[HSE] BaSiSe3 [C2/m]: lattice constant a = 11.53 Å, lattice constant b = 9.413 Å, lattice constant c = 5.444 Å, density = 4.537 g/cm³, mean distance to the nearest neighbour = 2.465 Å, β of the conventional cell = 94.37 °
[r²SCAN] CsCuS [Cmcm], -1.2% uniaxial strain along [010]: lattice constant a = 5.378 Å, lattice constant b = 14.74 Å, lattice constant c = 5.096 Å, density = 3.756 g/cm³, mean distance to the nearest neighbour = 2.593 Å, shortest distance from S to its first shell of neighbours = 2.143 Å